First-principles data

DFT (PBEsol) run on RbICl₆ (space group R3̄m) finished: hole effective mass mh* harmonically averaged over directions = 0.524 mₑ, median optical excitation energy = 3.745 eV
r²SCAN+rVV10 run on As₄O₂SeS₃ (space group Cm) (remark: doubtful) finished: hole effective mass mh* harmonically averaged over directions = 1.048 mₑ
r²SCAN+D3(BJ) run on Hg₂Cd₃S₄Se (space group I4̄m2) finished: hole effective mass mh* harmonically averaged over directions = 0.212 mₑ
vdW-DF-C09 run on strontium calcium sulfide (SrCaS₂) (space group I4₁/amd) finished: hole effective mass mh* harmonically averaged over directions = 0.484 mₑ